short-circuited metal-insulator-metal stack (metal: Al(001), insulator: wurtzite Al0.67Sc0.33N(0001)), 8 cation planes thick, ordered alloy with zigzag chains of the rarer cation, fcc Al strained to fit the film, abrupt single-domain model, planes counted from the interface that the polarization points away from by r²SCAN+rVV10 (remark: not checked against measurements; an electrode reconstructed) -> mean cation Bader charge in cation plane 1 2.21 e, mean cation Bader charge in cation plane 2 2.22 e, mean cation Bader charge in cation plane 3 2.22 e, mean cation Bader charge in cation plane 4 2.23 e, mean cation Bader charge in cation plane 5 2.23 e, mean cation Bader charge in cation plane 6 2.22 e
a shorted capacitor of tetragonal (P4mm) BaTiO3 (001) between SrO-ended SrRuO3(001) electrodes, 17 cation planes thick, ending in TiO2, at -1% biaxial strain, cubic perovskite SrRuO3 strained to fit the film, abrupt single-domain model, planes counted from the interface that the polarization points away from by r²SCAN+rVV10 (remark: not checked against measurements) -> mean cation Bader charge in cation plane 1 2.30 e, mean cation Bader charge in cation plane 2 1.56 e, mean cation Bader charge in cation plane 3 2.30 e, mean cation Bader charge in cation plane 4 1.56 e, mean cation Bader charge in cation plane 5 2.29 e, mean cation Bader charge in cation plane 6 1.56 e
metal-ferroelectric-metal stack of (001)-oriented P4mm PbTiO3 and Al(001) electrodes at zero bias, 17 cation planes thick, ending in TiO2, fcc Al strained to fit the film, abrupt single-domain model, planes counted from the interface that the polarization points away from by r²SCAN+rVV10 (remark: not checked against measurements) -> mean cation Bader charge in cation plane 1 2.18 e, mean cation Bader charge in cation plane 2 1.42 e, mean cation Bader charge in cation plane 3 2.27 e, mean cation Bader charge in cation plane 4 1.42 e, mean cation Bader charge in cation plane 5 2.28 e, mean cation Bader charge in cation plane 6 1.42 e
a shorted capacitor of tetragonal (P4mm) KNbO3 (001) between Rh(001) electrodes, 17 cation planes thick, ending in KO, fcc Rh strained to fit the film, abrupt single-domain model, planes counted from the interface that the polarization points away from by r²SCAN+rVV10 (remark: not checked against measurements) -> mean cation Bader charge in cation plane 1 0.78 e, mean cation Bader charge in cation plane 2 2.83 e, mean cation Bader charge in cation plane 3 0.83 e, mean cation Bader charge in cation plane 4 2.86 e, mean cation Bader charge in cation plane 5 0.83 e, mean cation Bader charge in cation plane 6 2.86 e
short-circuited SrRuO3/PbTiO3/SrRuO3 (001) capacitor with a tetragonal P4mm film and RuO2-terminated electrodes, 17 cation planes thick, ending in PbO, cubic perovskite SrRuO3 strained to fit the film, abrupt single-domain model, planes counted from the interface that the polarization points away from by r²SCAN+rVV10 (remark: not checked against measurements) -> mean cation Bader charge in cation plane 1 1.46 e, mean cation Bader charge in cation plane 2 2.31 e, mean cation Bader charge in cation plane 3 1.44 e, mean cation Bader charge in cation plane 4 2.31 e, mean cation Bader charge in cation plane 5 1.43 e, mean cation Bader charge in cation plane 6 2.31 e
metal-ferroelectric-metal stack of (001)-oriented P4mm BaTiO3 and Au(001) electrodes at zero bias, 16 cation planes thick, ending in TiO2 below and BaO above, fcc Au strained to fit the film, abrupt single-domain model, polarized toward the top interface, planes counted from the interface that the polarization points away from by r²SCAN+rVV10 (remark: not checked against measurements) -> mean cation Bader charge in cation plane 1 2.24 e, mean cation Bader charge in cation plane 2 1.57 e, mean cation Bader charge in cation plane 3 2.29 e, mean cation Bader charge in cation plane 4 1.56 e, mean cation Bader charge in cation plane 5 2.30 e, mean cation Bader charge in cation plane 6 1.56 e
a shorted capacitor of tetragonal (P4mm) PbTiO3 (001) between MoO2-ended SrMoO3(001) electrodes, 17 cation planes thick, ending in PbO, cubic perovskite SrMoO3 strained to fit the film, abrupt single-domain model, planes counted from the interface that the polarization points away from by r²SCAN+rVV10 (remark: not checked against measurements) -> mean cation Bader charge in cation plane 1 1.44 e, mean cation Bader charge in cation plane 2 2.30 e, mean cation Bader charge in cation plane 3 1.43 e, mean cation Bader charge in cation plane 4 2.30 e, mean cation Bader charge in cation plane 5 1.43 e, mean cation Bader charge in cation plane 6 2.30 e
MFM capacitor at V = 0 (film: Pca21 Hf0.5Zr0.5O2 (001), both electrodes: Mo (110)), 8 cation planes thick, ordered alloy, bcc Mo strained to fit the film, abrupt single-domain model, polarization counted from cubic fluorite, polarized from bottom to top, with one O vacancy in the outermost layer at the top interface, one per 79 Å², neutral cell, planes counted from the interface that the polarization points away from by r²SCAN+rVV10 (remark: not checked against measurements) -> mean cation Bader charge in cation plane 1 2.45 e, mean cation Bader charge in cation plane 2 2.67 e, mean cation Bader charge in cation plane 3 2.67 e, mean cation Bader charge in cation plane 4 2.67 e, mean cation Bader charge in cation plane 5 2.67 e, mean cation Bader charge in cation plane 6 2.67 e
TiB2(0001)/w-GaN(0001)/TiB2(0001) junction in short circuit with Ti termination of both electrodes, 8 cation planes thick, AlB2-type TiB2 strained to fit the film, abrupt single-domain model, planes counted from the interface that the polarization points away from by r²SCAN+rVV10 (remark: not checked against measurements; the electrode is strained by up to 5.2%) -> mean cation Bader charge in cation plane 1 1.60 e, mean cation Bader charge in cation plane 2 1.62 e, mean cation Bader charge in cation plane 3 1.62 e, mean cation Bader charge in cation plane 4 1.62 e, mean cation Bader charge in cation plane 5 1.62 e, mean cation Bader charge in cation plane 6 1.62 e
a shorted capacitor of polar (Pca21) Hf0.5Zr0.5O2 (111) between Pt(111) electrodes, 4 cation planes thick, ordered alloy, fcc Pt strained to fit the film, abrupt single-domain model, polarization counted from cubic fluorite, planes counted from the interface that the polarization points away from by r²SCAN+rVV10 (remark: not checked against measurements; an electrode reconstructed) -> mean cation Bader charge in cation plane 1 2.63 e, mean cation Bader charge in cation plane 2 2.67 e, mean cation Bader charge in cation plane 3 2.67 e, mean cation Bader charge in cation plane 4 2.58 e
a shorted capacitor of polar (Pca21) ZrO2 (001) between Mo(110) electrodes, 8 cation planes thick, bcc Mo strained to fit the film, abrupt single-domain model, polarization counted from cubic fluorite, planes counted from the interface that the polarization points away from by r²SCAN+rVV10 (remark: not checked against measurements) -> mean cation Bader charge in cation plane 1 2.45 e, mean cation Bader charge in cation plane 2 2.68 e, mean cation Bader charge in cation plane 3 2.68 e, mean cation Bader charge in cation plane 4 2.68 e, mean cation Bader charge in cation plane 5 2.68 e, mean cation Bader charge in cation plane 6 2.68 e
shorted parallel-plate capacitor made of (0001)-oriented WZ Al0.67Sc0.33N and (111)-oriented, nitrogen-terminated ZrN electrodes, 8 cation planes thick, ordered alloy with zigzag chains of the rarer cation, rock-salt ZrN strained to fit the film, abrupt single-domain model, planes counted from the interface that the polarization points away from by r²SCAN+rVV10 (remark: not checked against measurements; an electrode reconstructed) -> mean cation Bader charge in cation plane 1 2.23 e, mean cation Bader charge in cation plane 2 2.24 e, mean cation Bader charge in cation plane 3 2.23 e, mean cation Bader charge in cation plane 4 2.23 e, mean cation Bader charge in cation plane 5 2.23 e, mean cation Bader charge in cation plane 6 2.23 e
MFM capacitor at V = 0 (film: Pca21 Hf0.5Zr0.5O2 (001), both electrodes: Hf (0001)), 8 cation planes thick, ordered alloy, hcp Hf strained to fit the film, abrupt single-domain model, polarization counted from cubic fluorite, planes counted from the interface that the polarization points away from by r²SCAN+rVV10 (remark: not checked against measurements; the electrode is strained by up to 5.1%) -> mean cation Bader charge in cation plane 1 2.29 e, mean cation Bader charge in cation plane 2 2.67 e, mean cation Bader charge in cation plane 3 2.67 e, mean cation Bader charge in cation plane 4 2.67 e, mean cation Bader charge in cation plane 5 2.67 e, mean cation Bader charge in cation plane 6 2.67 e
a shorted capacitor of polar (Pca21) Hf0.5Zr0.5O2 (001) between CoAl(110) electrodes, 8 cation planes thick, ordered alloy, CsCl-type CoAl strained to fit the film, abrupt single-domain model, polarization counted from cubic fluorite, polarized from bottom to top, with one O moved from the film's outermost layer into the electrode at the top interface, one per 79 Å², neutral cell, planes counted from the interface that the polarization points away from by r²SCAN+rVV10 (remark: not checked against measurements; the electrode is strained by up to 6.9%) -> mean cation Bader charge in cation plane 1 2.53 e, mean cation Bader charge in cation plane 2 2.67 e, mean cation Bader charge in cation plane 3 2.67 e, mean cation Bader charge in cation plane 4 2.67 e, mean cation Bader charge in cation plane 5 2.67 e, mean cation Bader charge in cation plane 6 2.67 e
MFM capacitor at V = 0 (film: Pca21 Hf0.5Zr0.5O2 (111), both electrodes: Ru (0001)), 6 cation planes thick, ordered alloy, hcp Ru strained to fit the film, abrupt single-domain model, polarization counted from cubic fluorite, polarized from bottom to top, with one O vacancy just under cation plane 3 from the bottom (by its place in the cubic fluorite), on a site that is threefold in the bulk, one per 45 Å², neutral cell, planes counted from the interface that the polarization points away from by r²SCAN+rVV10 (remark: not checked against measurements) -> mean cation Bader charge in cation plane 1 2.51 e, mean cation Bader charge in cation plane 2 2.65 e, mean cation Bader charge in cation plane 3 2.65 e, mean cation Bader charge in cation plane 4 2.66 e, mean cation Bader charge in cation plane 5 2.67 e, mean cation Bader charge in cation plane 6 2.48 e
a shorted capacitor of polar (Pca21) Hf0.5Zr0.5O2 (001) between Ti-ended TiN(111) electrodes, 8 cation planes thick, ordered alloy, rock-salt TiN strained to fit the film, abrupt single-domain model, polarization counted from cubic fluorite, polarized from bottom to top, with one O vacancy between cation planes 4 and 5 from the bottom, on a site that is threefold in the bulk, one per 79 Å², neutral cell, planes counted from the interface that the polarization points away from by r²SCAN+rVV10 (remark: not checked against measurements; the film became distorted at an interface) -> mean cation Bader charge in cation plane 1 2.19 e, mean cation Bader charge in cation plane 2 2.67 e, mean cation Bader charge in cation plane 3 2.67 e, mean cation Bader charge in cation plane 4 2.53 e, mean cation Bader charge in cation plane 5 2.61 e, mean cation Bader charge in cation plane 6 2.63 e